- Mo2 S4 Sn1 Te2 (#8): HSE (remark: doubtful) calculated band gap 0.45 eV
- Sc3Te2Se2 (C2/m): DFT-LDA (remark: doubtful: it includes the strain energy of another functional's geometry) energy of formation -1.51 eV/atom
- B1 H2 N1 (#96), at 2 GPa: r2SCAN+D3(BJ) hole mass (harmonic mean over directions) 6.537 m_e
- Cd1 Mg7 S6 Se2 (#156), +2% biaxial strain in the (0001) plane: HSEsol calculated smallest direct gap 3.260 eV
- LuCuO3 (Pbcm): GGA-PBEsol calculated smallest direct gap 0.957 eV
- Co1 Fe10 Pd1 (#12), +1% uniaxial strain along [010]: PET-OMat-S (machine-learned potential) volume 12.0 Å³/atom
- Cu1 Ru1 Ti6 (#139): r²SCAN density 5.965 g/cm³, mean distance to the nearest neighbour 2.698 Å, lattice constant a 4.270 Å, lattice constant c 13.80 Å, mean distance from the Ru site to its 8 nearest neighbours 2.651 Å
- Hf4 Mo1 (#69): vdW-DF-cx (remark: doubtful: it includes the strain energy of another functional's geometry) energy of formation 0.12 eV/atom
- Hg1 Pb1 Se2 (#122): vdW-DF3-opt2 volume 34.6 Å³/atom
- Ta1 W7 (#123): DFT-LDA volume 15.7 Å³/atom
- wollastonite-type calcium metagermanate: r²SCAN (remark: doubtful) hole mass (harmonic mean over directions) 4.500 m_e
- Ca2TeSe2 (I4/mmm), on the lattice of Ba2TeSe2: PBE0 onset of strong absorption (10 per μm) 3.413 eV, reflectance at 589 nm 20.24 %, refractive index at 589 nm 2.635, extinction coefficient at 589 nm 0.000, refractive index at 193 nm 1.657, extinction coefficient at 193 nm 1.507